Within derived from the study of a defect (r²SCAN, against HSE06's band edges), and from the study of self-trapping (r²SCAN, with the carrier's self-interaction removed), Ga1 O4 Sc1 Zn1 (P2/m) is found to have an energy change on substituting a proton for a hole of -0.97 eV.
Within DFT-r2SCAN, Al3 Ge2 Li1 Na6 O12 (P2/m) is found to have an E_f of -2.36 eV/atom.
La1 Li2 O7 Os2 (Cmc21) was studied in DFT-r2SCAN, where its magnetic moment equals 0.00 μB/atom.
Within DFT-PBEsol, C4 Cr4 U1 (I4/m) is found to have an E_f of -0.23 eV/atom.
Within DFT-HSE06, Hg1 O6 Sb2 (P-31m) is found to have a calculated band gap of 2.14 eV.
Al1 F12 V2 (P21) was studied in r²SCAN+U+rVV10, where its E_f equals -3.11 eV/atom.
Be1 C1 N2 (Pnma) was studied in DFT-r2SCAN, where its mass per unit volume equals 2.15 g/cm³, its E_hull (compound itself excluded from the hull) equals -84 meV atom⁻¹ and its cohesive energy equals 5.83 eV/atom.
Y2Bi12RuO21(TeO3) (R3) was studied in DFT-r2SCAN, where its mass per unit volume equals 8.07 g/cm³, its E_hull (compound itself excluded from the hull) equals 97 meV atom⁻¹ and its cohesive energy equals 4.31 eV/atom.
Al2TeO6 (P42/mnm) was studied in DFT-r2SCAN, where its r2SCAN electronic dielectric constant equals 3.54.
Within DFT-r2SCAN, Ag1 In1 Mg1 (F-43m) is found to have a G of 17 GPa and a Young's modulus E of 47 GPa.
Cu6 Ir1 O8 (Immm) was studied in DFT-r2SCAN, where its largest atomic magnetic moment equals 0.68 Bohr magnetons, its Js equals 0.07 T and its Fermi-level spin polarization magnitude equals 76 %.
Within r²SCAN+rVV10, C1 S1 Tm2 (R-3m) is found to have a G of 93 GPa and a Young's modulus E of 224 GPa.
Within r²SCAN+rVV10, Ag1 Li1 Si1 Te3 (Cc) is found to have a magnetic moment of 0.00 μB/atom.
The (110) surface of TiCoGe (F-43m) was studied in DFT-r2SCAN, where its surface energy σ equals 1.83 J m-2.
Within r²SCAN+rVV10, the (100) surface of Cs5RbPtTe2 (Amm2) (remark: may be polar) is found to have a surface energy σ of 0.35 J m-2.
The (10-2) surface of O4 Pt1 Rh1 (P2/m) was studied in DFT-r2SCAN, where its surface energy σ equals 1.68 J m-2.
Within DFT-PBEsol, Zr2InC MAX phase (P63/mmc) is found to have a magnetic moment of 0.00 μB/atom.
Na9 S16 Sb1 W3 (P-4) was studied in DFT-r2SCAN, where its mass per unit volume equals 3.08 g/cm³, its E_hull (compound itself excluded from the hull) equals 9 meV atom⁻¹ and its cohesive energy equals 3.84 eV/atom.
Within r²SCAN+rVV10, the (011) surface of As1 Rh1 (Pnma) is found to have a surface energy σ of 1.07 J m-2.
The (001) surface of Ge10 Si9 W10 (P-4) was studied in DFT-r2SCAN, where its WF equals 4.64 eV.
Within DFT-r2SCAN, S24 V13 (P-31m) is found to have a mass per unit volume of 3.56 g/cm³, an E_hull (compound itself excluded from the hull) of 29 meV atom⁻¹, a cohesive energy of 4.63 eV/atom and a density of states at the Fermi energy of 0.41 per eV per atom.
Lu5 O18 Pb1 Y6 (Pm) was studied in DFT-HSE06, where its calculated band gap equals 2.26 eV.
Mg1 O4 Si1 Zn1 (Pnma) was studied in DFT-r2SCAN, where its B0 equals 139 GPa.
Within G0W0 with the Bethe-Salpeter equation (from r²SCAN), Ba1 La1 Mg1 O6 Sb1 (Pc) is found to have a calculated G0W0+BSE optical gap of 5.50 eV, a lowest direct exciton energy (G0W0+BSE) of 5.57 eV and a calculated exciton binding energy included in the optical gap of 0.44 eV.